Simulation summary

Within r²SCAN, cubic Laves phase ZrW₂ is found to have a ħω_p of 4.6 eV, a v_F,rms of 0.62 ×10⁶ m/s, a logarithmic moment ω_ln of the Eliashberg function of 18 meV, an α²F(ω)/ω-weighted RMS phonon energy of 19 meV, a λ⟨ω²⟩ of 78 meV² and an energy below which phonons contribute 50% of the EPC constant λ of 18 meV.